Computed values

ScGaN2 [P4/mmm], on the lattice of ScInN2 | DFT (LDA) (remark: doubtful) | density of states within about 0.2 eV of the Fermi level 0.066 states/eV per atom
ordered Ta0.5Nb0.5C [P4/mmm, no. 123], keeping the TaNbN2 lattice | DFT-PBE | density of states within about 0.2 eV of the Fermi level 0.325 states/eV per atom
Pd3Ni3Mn2N2 [P4mm, no. 99], uniaxial [001] strain of +1.6% | DFT-PBE | density of states within about 0.2 eV of the Fermi level 0.604 states/eV per atom | spin polarisation near the Fermi level -37.20 % | largest spin moment on one atom 4.173 μB | energy relative to the unstrained cell 0.394 meV/atom | uniaxial stress, positive in tension -2.433 GPa
ordered Zr0.5Ti0.5Si2 [F222, no. 22], uniaxial [001] strain of +3% | DFT-PBEsol | density of states within about 0.2 eV of the Fermi level 0.371 states/eV per atom | energy relative to the unstrained cell 15.05 meV/atom | uniaxial stress, positive in tension 10.05 GPa
Cu2In3Sn [Amm2, no. 38], pressurized to 4.5 GPa | SCAN | density of states within about 0.2 eV of the Fermi level 0.346 states/eV per atom
InAlTe3 [P63/mmc] | DFT-PBEsol (remark: doubtful) | density of states within about 0.2 eV of the Fermi level 0.169 states/eV per atom
WGeSi [Cm, no. 8] | DFT (LDA) | density of states within about 0.2 eV of the Fermi level 0.201 states/eV per atom
NiCuAl2 [Imm2, no. 44] | DFT-PBE | density of states within about 0.2 eV of the Fermi level 0.381 states/eV per atom | mean Fermi velocity 6.653 10⁵ m/s
B2NAs [C2/m, no. 12], keeping the B2NP lattice | vdW-DF-cx | density of states within about 0.2 eV of the Fermi level 0.297 states/eV per atom
TiNiGe2 [Pmn21, no. 31], uniaxial [100] strain of -0.75% | DFT-PBE | density of states within about 0.2 eV of the Fermi level 0.483 states/eV per atom | energy relative to the unstrained cell 0.346 meV/atom | uniaxial stress, positive in tension -1.042 GPa
Fe2PtPdNi2 [P2/m, no. 10], strained +2.25% in shear between [001] and [010] | DFT-PBE | density of states within about 0.2 eV of the Fermi level 0.866 states/eV per atom | spin polarisation near the Fermi level -57.88 % | largest spin moment on one atom 2.901 μB | energy relative to the unstrained cell 1.275 meV/atom | shear stress 1.400 GPa
Pb2ZnS2Te [I4mm, no. 107], pressurized to 6 GPa | DFT (LDA) | density of states within about 0.2 eV of the Fermi level 0.212 states/eV per atom
Pb3HgS2Te2 [P4/mmm, no. 123] | revTPSS | density of states within about 0.2 eV of the Fermi level 0.319 states/eV per atom
BaTaAu4Al4 [P4mm, no. 99] | DFT (r2SCAN) | density of states within about 0.2 eV of the Fermi level 0.486 states/eV per atom
Cu2TlTe2 [I4/mmm], +1% biaxial strain in the (001) plane | LAK | density of states within about 0.2 eV of the Fermi level 0.370 states/eV per atom | energy relative to the unstrained cell 0.465 meV/atom | mean in-plane stress, positive in tension 0.525 GPa
PtPdSi2 [Pmc21, no. 26], (001) plane strained biaxially by +3% | AM05 | density of states within about 0.2 eV of the Fermi level 0.276 states/eV per atom
SrTiNi2Zn [Amm2, no. 38], (001) plane strained biaxially by +2% | DFT-PBEsol | density of states within about 0.2 eV of the Fermi level 0.900 states/eV per atom | energy relative to the unstrained cell 2.635 meV/atom | mean in-plane stress, positive in tension 1.220 GPa
IrPtGeSi [Pm, no. 6], (010) plane strained biaxially by -1% | DFT-PBE | density of states within about 0.2 eV of the Fermi level 0.155 states/eV per atom | energy relative to the unstrained cell 2.966 meV/atom | mean in-plane stress, positive in tension -3.043 GPa
BaFe2PAs [I4mm], -1.5% biaxial strain in the (110) plane | DFT-PBEsol | density of states within about 0.2 eV of the Fermi level 0.552 states/eV per atom | energy relative to the unstrained cell 5.115 meV/atom | mean in-plane stress, positive in tension -3.080 GPa
ordered Sn0.5Ge0.5 [F-43m, no. 216] | RPBE (remark: doubtful) | density of states within about 0.2 eV of the Fermi level 0.048 states/eV per atom
titanium monosilicide [Cmmm, no. 65], uniaxial [001] strain of +2% | DFT (LDA) | density of states within about 0.2 eV of the Fermi level 0.566 states/eV per atom | mean Fermi velocity 4.621 10⁵ m/s
Ti2Ru3RhAl2 [P4/mmm], +2% biaxial strain in the (001) plane | DFT (r2SCAN) | density of states within about 0.2 eV of the Fermi level 0.344 states/eV per atom | mean in-plane stress, positive in tension 8.456 GPa
Au3Zn [Pm-3m, no. 221] | DFT (LDA) | density of states within about 0.2 eV of the Fermi level 0.300 states/eV per atom | mean Fermi velocity 10.22 10⁵ m/s | shear modulus (Hill average) 28.16 GPa | Young's modulus (Hill average) 80.25 GPa | elastic constant C11 193.7 GPa | elastic constant C12 170.7 GPa
Ti2CuAl3 [Cm], +1.5% biaxial strain in the (010) plane | DFT-PBE | density of states within about 0.2 eV of the Fermi level 0.761 states/eV per atom
BaBiO3 [Pm-3m], started as R32 | DFT-PBEsol | density of states within about 0.2 eV of the Fermi level 0.162 states/eV per atom | energy relative to the Fm-3m structure 0.54 meV/atom
KYCo2O6 [P4/mmm, no. 123] | DFT-PBEsol | density of states within about 0.2 eV of the Fermi level 0.675 states/eV per atom | spin polarisation near the Fermi level -44.52 % | largest spin moment on one atom 1.363 μB
Er [Fm-3m], +1.6% uniaxial strain along [001], other dimensions held | DFT-PBEsol | density of states within about 0.2 eV of the Fermi level 8.871 states/eV per atom | spin polarisation near the Fermi level -86.95 % | largest spin moment on one atom 2.336 μB | energy relative to the unstrained cell 0.834 meV/atom | uniaxial stress, positive in tension 0.479 GPa [observed: unstrained Er (hcp, P63/mmc): ordered moment 9 μB (for Er, neutron diffraction)]
CuCdGa4Bi4 [C222, no. 21], pressurized to 4.5 GPa | DFT-PBE | density of states within about 0.2 eV of the Fermi level 0.418 states/eV per atom
Pt2PAsSe6 [Cm] | TPSS | density of states within about 0.2 eV of the Fermi level 0.568 states/eV per atom
ordered ReS0.5Se1.5 [P3m1, no. 156] | DFT (r2SCAN) | density of states within about 0.2 eV of the Fermi level 0.717 states/eV per atom
Fe3Ni2 [C2/m, no. 12], +2.4% (100) biaxial strain, out-of-plane dimension fixed | DFT-PBEsol | density of states within about 0.2 eV of the Fermi level 1.037 states/eV per atom | spin polarisation near the Fermi level -61.07 % | largest spin moment on one atom 2.587 μB | mean in-plane stress, positive in tension 9.585 GPa [observed: unstrained Fe0.6Ni0.4 (alloy, Fm-3m): ordered moment 2.44 μB (polycrystal, for Fe, 298 K, disordered, neutron scattering)]
L12 trinickel silicide | DFT (LDA) (remark: doubtful) | density of states within about 0.2 eV of the Fermi level 0.444 states/eV per atom